DFT results

[PBEsol] SrCo3Ge2 [P6/mmm], As substituting for Ge, 1 in 12: density of states within about 0.4 eV of the Fermi level = 0.914 states/eV per atom